Simulation summary

## HfO₂ (Pca2₁) doped with Ce at 12.5% of the cation sublattice, (111) film, 0% biaxial strain, one Hf₂₈Ce₄O₆₄ SQS, lowest-barrier unconstrained switching path found, 32 f.u.
LDA results
remark: not checked against measurements
polarization switching barrier: 46.0 meV per formula unit

## magnesium- and zirconium-codoped wurtzite Al₀.₇₅Sc₀.₂₅N, with 2.08% and 2.08% of cation sites occupied, respectively, cell relaxed to zero stress, single Al₃₄Sc₁₂ZrMgN₄₈ SQS, lowest-energy polarization inversion path found with no imposed uniformity, 48 f.u.
GGA-PBEsol results
remark: not checked against measurements
polarization switching barrier: 68.4 meV per formula unit

## polar Pca2₁ phase of HfO₂ with 6.25 cat.% Li and compensating vacancies on 4.69% of O sites, cell relaxed to zero stress, single Hf₃₀Li₂O₆₁ SQS, all units switched together through Pbcm, oxygen penetrating the cation planes
GGA-PBEsol results
remark: not checked against measurements
polarization switching barrier: 170.3 meV per formula unit
energy of the switched state relative to the initial state, with the dopant sites unchanged: 23.9 meV per formula unit
P_sp (half the switching charge along c): 69.3 μC/cm2

## Pca2_1 HfO₂ with 12.5 cat.% La clustered on adjacent cation sites and compensating V_O on 3.12% of O sites, Hf₂₈La₄O₆₂ simulation cell under stress-free conditions, homogeneous 180° switching through the Pbcm structure with oxygen crossing the metal-atom planes
LDA results
remark: not checked against measurements; the polar phase is strongly distorted
polarization switching barrier: 223.4 meV per formula unit
energy of the switched state relative to the initial state, with the dopant sites unchanged: -0.1 meV per formula unit
P_sp (half the switching charge along c): 82.7 μC/cm2

## polar Pca2₁ phase of Hf₀.₅Zr₀.₅O₂ with 3.12 cat.% Be and compensating vacancies on 1.56% of O sites, (111) film, +2% biaxial strain, one Zr₁₆Hf₁₅BeO₆₃ SQS, lowest-barrier unconstrained switching path found, 32 f.u.
r²SCAN results
remark: not checked against measurements; the saddle is unconfirmed
polarization switching barrier: 19.7 meV per formula unit

## polar orthorhombic (Pca21) HfO2 with Y on 12.5% of the cation sites and compensating vacancies on 3.12% of the O sites, (001) film at -2% biaxial strain, one quasi-random Hf28Y4O62 cell, lowest unconstrained path found for polarization reversal in 32 formula units
r2SCAN+rVV10 results
remark: not checked against measurements
polarization switching barrier: 38.4 meV per formula unit

## polar Pca2₁ phase of HfO₂ with 6.25 cat.% La and compensating vacancies on 1.56% of O sites, Hf₃₀La₂O₆₃ SQS (one configuration), (111) film strained biaxially by +3%, collective polarization reversal, o-t-o path
r2SCAN+rVV10 results
remark: not checked against measurements; probably an upper bound; the tetragonal structure is no minimum here, so the path may pass by others
polarization switching barrier: 45.3 meV per formula unit

## polar Pca2₁ phase of Hf₀.₅Zr₀.₅O₂ with 6.25 cat.% La and 6.25 cat.% Ta, (001) film, +2% biaxial strain, one Hf₁₄Zr₁₄La₂Ta₂O₆₄ SQS, lowest-barrier unconstrained switching path found, 32 f.u.
r²SCAN results
remark: not checked against measurements; the path passes a structure below both polar states; its saddle is one of uniform reversal
polarization switching barrier: 1.0 meV per formula unit

## polar orthorhombic (Pca21) HfO2 with N on 1.56% of the anion sites and H on 1.56% of the anion sites, stress-free, Hf32O62NH cell, uniform polarization reversal with oxygen crossing the cation planes, through Pbcm
r2SCAN+rVV10 results
remark: not checked against measurements
polarization switching barrier: 161.3 meV per formula unit
energy of the switched state relative to the initial state, with the dopant sites unchanged: 5.4 meV per formula unit
P_sp (half the switching charge along c): 67.5 μC/cm2

## magnesium- and silicon-codoped wurtzite AlN, with 8.33% and 8.33% of cation sites occupied, respectively, (0001) film, -3% biaxial strain, one Al₄₀Mg₄Si₄N₄₈ SQS, lowest-barrier unconstrained switching path found, 48 f.u.
r²SCAN results
remark: not checked against measurements
polarization switching barrier: 88.3 meV per formula unit

## wurtzite-structure Zn₀.₆₇Mg₀.₃₃O with 4.17% cation-site occupancy by germanium and 4.17% charge-compensating metal-site vacancies, cell relaxed to zero stress, single Zn₂₈Mg₁₆Ge₂O₄₈ SQS, lowest-energy polarization inversion path found with no imposed uniformity, 48 f.u.
LDA results
remark: not checked against measurements
polarization switching barrier: 18.6 meV per formula unit

## wurtzite AlN with Mg on 8.33% of the cation sites and Zr on 8.33% of the cation sites, (0001) film at -1% biaxial strain, one quasi-random Al40Mg4Zr4N48 cell, lowest unconstrained path found for polarization reversal in 48 formula units
LDA results
remark: not checked against measurements
polarization switching barrier: 85.2 meV per formula unit